When orthorhombic lanthanum tin telluride (La3SnTe2) (Immm) is calculated with r²SCAN+rVV10, the plasma energy ħω_p is 3.20 eV, the Fermi-surface rms average of vF is 6.07 ×10⁵ m/s, the ρ0 × λ is 29.6 ×10⁻¹⁶ Ω m², the lowest plasma frequency ωp is 2.98 eV, the maximum plasma frequency is 3.37 eV and the product of bulk resistivity and mean free path (ρ0λ) along the optimal axis is 27.2 ×10⁻¹⁶ Ω m².

When orthorhombic intermetallic Y3Mg2Rh3Zn (Amm2) is calculated with r²SCAN, the plasma energy ħω_p is 3.46 eV, the Fermi-surface rms average of vF is 4.35 ×10⁵ m/s, the ρ0 × λ is 19.6 ×10⁻¹⁶ Ω m², the lowest plasma frequency ωp is 3.28 eV, the maximum plasma frequency is 3.58 eV and the product of bulk resistivity and mean free path (ρ0λ) along the optimal axis is 17.5 ×10⁻¹⁶ Ω m².

When monoclinic calcium scandium zirconium arsenide (Ca3Sc2ZrAs6) (C2/m) is calculated with r²SCAN, the plasma energy ħω_p is 3.23 eV, the Fermi-surface rms average of vF is 5.12 ×10⁵ m/s, the ρ0 × λ is 25.6 ×10⁻¹⁶ Ω m², the lowest plasma frequency ωp is 2.50 eV, the maximum plasma frequency is 3.54 eV and the product of bulk resistivity and mean free path (ρ0λ) along the optimal axis is 21.3 ×10⁻¹⁶ Ω m².

We ran r²SCAN on tetragonal intermetallic Mg3PdZn2 (P4/mmm) and found that its plasma energy ħω_p is 7.03 eV, its Fermi-surface rms average of vF is 11.0 ×10⁵ m/s, its ρ0 × λ is 11.5 ×10⁻¹⁶ Ω m², its lowest plasma frequency ωp is 6.35 eV, its maximum plasma frequency is 7.35 eV and its product of bulk resistivity and mean free path (ρ0λ) along the optimal axis is 11.0 ×10⁻¹⁶ Ω m².

When rhombohedral intermetallic La6RuIr2Pd (R3) is calculated with r²SCAN, the plasma energy ħω_p is 2.39 eV, the Fermi-surface rms average of vF is 3.80 ×10⁵ m/s, the ρ0 × λ is 34.3 ×10⁻¹⁶ Ω m², the lowest plasma frequency ωp is 2.24 eV, the maximum plasma frequency is 2.68 eV and the product of bulk resistivity and mean free path (ρ0λ) along the optimal axis is 28.3 ×10⁻¹⁶ Ω m².

When tetragonal intermetallic Sc5Ru4In (P4/mmm) is calculated with r²SCAN, the plasma energy ħω_p is 5.46 eV, the Fermi-surface rms average of vF is 6.17 ×10⁵ m/s, the ρ0 × λ is 10.6 ×10⁻¹⁶ Ω m², the lowest plasma frequency ωp is 4.46 eV, the maximum plasma frequency is 5.90 eV and the product of bulk resistivity and mean free path (ρ0λ) along the optimal axis is 9.30 ×10⁻¹⁶ Ω m².

We ran r²SCAN+rVV10 on BiInS2 (R-3m) and found that its plasma energy ħω_p is 4.44 eV, its Fermi-surface rms average of vF is 12.1 ×10⁵ m/s, its ρ0 × λ is 30.2 ×10⁻¹⁶ Ω m², its lowest plasma frequency ωp is 0.79 eV, its maximum plasma frequency is 5.41 eV and its product of bulk resistivity and mean free path (ρ0λ) along the optimal axis is 20.3 ×10⁻¹⁶ Ω m².

When Y2NiAuC (P4/mmm) is calculated with r²SCAN, the plasma energy ħω_p is 4.63 eV, the Fermi-surface rms average of vF is 4.96 ×10⁵ m/s, the ρ0 × λ is 12.1 ×10⁻¹⁶ Ω m², the lowest plasma frequency ωp is 3.96 eV, the maximum plasma frequency is 5.74 eV and the product of bulk resistivity and mean free path (ρ0λ) along the optimal axis is 7.88 ×10⁻¹⁶ Ω m².

When tetragonal intermetallic Ta2VMn (P4/mmm) is calculated with r²SCAN, the plasma energy ħω_p is 4.72 eV, the Fermi-surface rms average of vF is 4.29 ×10⁵ m/s, the ρ0 × λ is 10.3 ×10⁻¹⁶ Ω m², the lowest plasma frequency ωp is 4.40 eV, the maximum plasma frequency is 4.88 eV and the product of bulk resistivity and mean free path (ρ0λ) along the optimal axis is 9.93 ×10⁻¹⁶ Ω m².

When PdVS2 (R-3m) is calculated with r²SCAN, the plasma energy ħω_p is 2.79 eV, the Fermi-surface rms average of vF is 3.57 ×10⁵ m/s, the ρ0 × λ is 24.2 ×10⁻¹⁶ Ω m², the lowest plasma frequency ωp is 1.97 eV, the maximum plasma frequency is 3.12 eV and the product of bulk resistivity and mean free path (ρ0λ) along the optimal axis is 20.1 ×10⁻¹⁶ Ω m².

We ran r²SCAN on tetragonal intermetallic Nb8Pd (I4/mmm) and found that its plasma energy ħω_p is 5.03 eV, its Fermi-surface rms average of vF is 4.56 ×10⁵ m/s, its ρ0 × λ is 9.63 ×10⁻¹⁶ Ω m², its lowest plasma frequency ωp is 4.61 eV, its maximum plasma frequency is 5.77 eV and its product of bulk resistivity and mean free path (ρ0λ) along the optimal axis is 7.34 ×10⁻¹⁶ Ω m².

We ran r²SCAN on orthorhombic intermetallic SrAgIn (Pnma) and found that its plasma energy ħω_p is 3.11 eV, its Fermi-surface rms average of vF is 5.05 ×10⁵ m/s, its ρ0 × λ is 28.0 ×10⁻¹⁶ Ω m², its lowest plasma frequency ωp is 2.70 eV, its maximum plasma frequency is 3.35 eV and its product of bulk resistivity and mean free path (ρ0λ) along the optimal axis is 24.4 ×10⁻¹⁶ Ω m².

We ran r²SCAN on tetragonal intermetallic Ba2Pt4AgSn3 (P-4m2) and found that its plasma energy ħω_p is 4.23 eV, its Fermi-surface rms average of vF is 5.86 ×10⁵ m/s, its ρ0 × λ is 16.5 ×10⁻¹⁶ Ω m², its lowest plasma frequency ωp is 3.00 eV, its maximum plasma frequency is 4.73 eV and its product of bulk resistivity and mean free path (ρ0λ) along the optimal axis is 13.1 ×10⁻¹⁶ Ω m².

We ran r²SCAN on monoclinic intermetallic LaY3Co (C2/m) and found that its plasma energy ħω_p is 1.92 eV, its Fermi-surface rms average of vF is 2.26 ×10⁵ m/s, its ρ0 × λ is 32.0 ×10⁻¹⁶ Ω m², its lowest plasma frequency ωp is 1.84 eV, its maximum plasma frequency is 1.96 eV and its product of bulk resistivity and mean free path (ρ0λ) along the optimal axis is 30.7 ×10⁻¹⁶ Ω m².

We ran r²SCAN+rVV10 on monoclinic La6P2N (P21/c) and found that its plasma energy ħω_p is 1.50 eV, its Fermi-surface rms average of vF is 1.82 ×10⁵ m/s, its ρ0 × λ is 42.9 ×10⁻¹⁶ Ω m², its lowest plasma frequency ωp is 1.35 eV, its maximum plasma frequency is 1.62 eV and its product of bulk resistivity and mean free path (ρ0λ) along the optimal axis is 38.7 ×10⁻¹⁶ Ω m².

When hexagonal intermetallic YZnGa (P63/mmc) is calculated with r²SCAN, the plasma energy ħω_p is 3.79 eV, the Fermi-surface rms average of vF is 5.48 ×10⁵ m/s, the ρ0 × λ is 21.3 ×10⁻¹⁶ Ω m², the lowest plasma frequency ωp is 2.51 eV, the maximum plasma frequency is 4.29 eV and the product of bulk resistivity and mean free path (ρ0λ) along the optimal axis is 17.9 ×10⁻¹⁶ Ω m².